formula & space group & system & method & remark & result \\
\hline
Zn$_{2}$HgMg$_{2}$Se$_{5}$ & No. 119 & - & r2SCAN+rVV10 & - & lattice thermal conductivity in its best direction at 300 K by the Boltzmann equation in r2SCAN 3.23 W/(m K) \\
Sc$_{2}$Zn$_{2}$O$_{5}$ & No. 160 & - & r²SCAN & - & lattice thermal conductivity in its best direction at 300 K by the Boltzmann equation in r2SCAN 11.79 W/(m K); ratio of the lattice thermal conductivity to the linear expansion at 300 K in r2SCAN 1.81 MW/m \\
In$_{11}$YN$_{12}$ & No. 26 & - & r2SCAN+rVV10 & - & lattice thermal conductivity in its best direction at 300 K by the Boltzmann equation in r2SCAN 61.84 W/(m K) \\
palladous bromide (PdBr$_{2}$) & No. 58 & temperature: 300 & r2SCAN+rVV10 & - & lattice thermal conductivity in its best direction at 300 K by the Boltzmann equation in r2SCAN 4.26 W/(m K); mean lattice thermal conductivity with one isotope of each element at 300 K by the Boltzmann equation in r2SCAN 1.72 W/(m K); share of the heat-carrying phonons' scattering that is by four-phonon collisions at 300 K by the Boltzmann equation in r2SCAN 27.5 %; free path beyond which half of the heat is carried at 300 K by the Boltzmann equation in r2SCAN 6.5 nm; lattice thermal conductivity along a at 300 K by the Boltzmann equation in r2SCAN 0.42 W/(m K); lattice thermal conductivity along b at 300 K by the Boltzmann equation in r2SCAN 0.45 W/(m K) \\
Li$_{3}$Na$_{3}$As$_{2}$ & No. 11 & - & r²SCAN & - & lattice thermal conductivity in its best direction at 300 K by the Boltzmann equation in r2SCAN 1.69 W/(m K) \\
chalcopyrite copper indium ditelluride & - & - & r2SCAN+rVV10 & - & lattice thermal conductivity in its best direction at 300 K by the Boltzmann equation in r2SCAN 8.18 W/(m K) \\
Pt$_{3}$SeS$_{2}$ & No. 15 & temperature: 300 & r²SCAN & - & lattice thermal conductivity in its best direction at 300 K by the Boltzmann equation in r2SCAN 40.59 W/(m K); mean lattice thermal conductivity with one isotope of each element at 300 K by the Boltzmann equation in r2SCAN 39.91 W/(m K); share of the heat-carrying phonons' scattering that is by four-phonon collisions at 300 K by the Boltzmann equation in r2SCAN 9.2 %; free path beyond which half of the heat is carried at 300 K by the Boltzmann equation in r2SCAN 176.5 nm; lattice thermal conductivity along a at 300 K by the Boltzmann equation in r2SCAN 38.25 W/(m K); lattice thermal conductivity along b at 300 K by the Boltzmann equation in r2SCAN 38.75 W/(m K) \\
trihafnium tetranitride (Hf$_{3}$N$_{4}$) & No. 63 & temperature: 300 & r²SCAN & - & lattice thermal conductivity in its best direction at 300 K by the Boltzmann equation in r2SCAN 17.01 W/(m K); mean lattice thermal conductivity with one isotope of each element at 300 K by the Boltzmann equation in r2SCAN 10.61 W/(m K); share of the heat-carrying phonons' scattering that is by four-phonon collisions at 300 K by the Boltzmann equation in r2SCAN 11.5 %; free path beyond which half of the heat is carried at 300 K by the Boltzmann equation in r2SCAN 15.5 nm; lattice thermal conductivity along a at 300 K by the Boltzmann equation in r2SCAN 17.01 W/(m K); lattice thermal conductivity along b at 300 K by the Boltzmann equation in r2SCAN 7.65 W/(m K) \\
NbAu$_{3}$Te$_{4}$ & No. 215 & temperature: 300 & r2SCAN+rVV10 & - & lattice thermal conductivity in its best direction at 300 K by the Boltzmann equation in r2SCAN 2.64 W/(m K); mean lattice thermal conductivity with one isotope of each element at 300 K by the Boltzmann equation in r2SCAN 2.65 W/(m K); share of the heat-carrying phonons' scattering that is by four-phonon collisions at 300 K by the Boltzmann equation in r2SCAN 22.0 %; free path beyond which half of the heat is carried at 300 K by the Boltzmann equation in r2SCAN 155.8 nm; lattice thermal conductivity along a at 300 K by the Boltzmann equation in r2SCAN 2.64 W/(m K); lattice thermal conductivity along b at 300 K by the Boltzmann equation in r2SCAN 2.64 W/(m K) \\
Ta2Fe3AlSb & R3m & temperature: 300 & r²SCAN & - & lattice thermal conductivity in its best direction at 300 K by the Boltzmann equation in r2SCAN 14.76 W/(m K); mean lattice thermal conductivity with one isotope of each element at 300 K by the Boltzmann equation in r2SCAN 14.20 W/(m K); share of the heat-carrying phonons' scattering that is by four-phonon collisions at 300 K by the Boltzmann equation in r2SCAN 2.0 %; free path beyond which half of the heat is carried at 300 K by the Boltzmann equation in r2SCAN 91.5 nm; lattice thermal conductivity along a at 300 K by the Boltzmann equation in r2SCAN 14.76 W/(m K); lattice thermal conductivity along b at 300 K by the Boltzmann equation in r2SCAN 14.76 W/(m K) \\
ZnMg$_{2}$O$_{3}$ & No. 164 & temperature: 300 & r²SCAN & - & lattice thermal conductivity in its best direction at 300 K by the Boltzmann equation in r2SCAN 14.27 W/(m K); mean lattice thermal conductivity with one isotope of each element at 300 K by the Boltzmann equation in r2SCAN 12.92 W/(m K); share of the heat-carrying phonons' scattering that is by four-phonon collisions at 300 K by the Boltzmann equation in r2SCAN 9.7 %; free path beyond which half of the heat is carried at 300 K by the Boltzmann equation in r2SCAN 12.5 nm; lattice thermal conductivity along a at 300 K by the Boltzmann equation in r2SCAN 14.27 W/(m K); lattice thermal conductivity along b at 300 K by the Boltzmann equation in r2SCAN 14.27 W/(m K) \\
CaWN2 & P63/mmc & temperature: 300 & r²SCAN & - & lattice thermal conductivity in its best direction at 300 K by the Boltzmann equation in r2SCAN 86.29 W/(m K); mean lattice thermal conductivity with one isotope of each element at 300 K by the Boltzmann equation in r2SCAN 76.99 W/(m K); share of the heat-carrying phonons' scattering that is by four-phonon collisions at 300 K by the Boltzmann equation in r2SCAN 2.9 %; free path beyond which half of the heat is carried at 300 K by the Boltzmann equation in r2SCAN 114.0 nm; lattice thermal conductivity along a at 300 K by the Boltzmann equation in r2SCAN 86.29 W/(m K); lattice thermal conductivity along b at 300 K by the Boltzmann equation in r2SCAN 86.29 W/(m K) \\
LaFe6Pt2TlSb24 & R-3 & temperature: 300 & r²SCAN & - & lattice thermal conductivity in its best direction at 300 K by the Boltzmann equation in r2SCAN 2.39 W/(m K); mean lattice thermal conductivity with one isotope of each element at 300 K by the Boltzmann equation in r2SCAN 2.31 W/(m K); share of the heat-carrying phonons' scattering that is by four-phonon collisions at 300 K by the Boltzmann equation in r2SCAN 13.2 %; free path beyond which half of the heat is carried at 300 K by the Boltzmann equation in r2SCAN 42.0 nm; lattice thermal conductivity along a at 300 K by the Boltzmann equation in r2SCAN 2.39 W/(m K); lattice thermal conductivity along b at 300 K by the Boltzmann equation in r2SCAN 2.39 W/(m K) \\
Sn$_{3}$Ge & No. 122 & temperature: 300 & r²SCAN & without scattering by electrons; metallic, and in good metals electrons carry most of the heat; the lattice part leaves out scattering by electrons, so may be too high & lattice thermal conductivity in its best direction at 300 K by the Boltzmann equation in r2SCAN 17.60 W/(m K); mean lattice thermal conductivity with one isotope of each element at 300 K by the Boltzmann equation in r2SCAN 18.03 W/(m K); lattice thermal conductivity along a at 300 K by the Boltzmann equation in r2SCAN 17.60 W/(m K); lattice thermal conductivity along b at 300 K by the Boltzmann equation in r2SCAN 17.60 W/(m K); lattice thermal conductivity along c at 300 K by the Boltzmann equation in r2SCAN 16.98 W/(m K) \\
SrSiTeO$_{6}$ & No. 149 & - & r²SCAN & - & lattice thermal conductivity in its best direction at 300 K by the Boltzmann equation in r2SCAN 12.96 W/(m K) \\
NaNbTe2 & P63/mmc & temperature: 300 & r2SCAN+rVV10 & - & lattice thermal conductivity in its best direction at 300 K by the Boltzmann equation in r2SCAN 5.39 W/(m K); mean lattice thermal conductivity with one isotope of each element at 300 K by the Boltzmann equation in r2SCAN 4.42 W/(m K); share of the heat-carrying phonons' scattering that is by four-phonon collisions at 300 K by the Boltzmann equation in r2SCAN 7.9 %; free path beyond which half of the heat is carried at 300 K by the Boltzmann equation in r2SCAN 19.6 nm; lattice thermal conductivity along a at 300 K by the Boltzmann equation in r2SCAN 5.39 W/(m K); lattice thermal conductivity along b at 300 K by the Boltzmann equation in r2SCAN 5.39 W/(m K) \\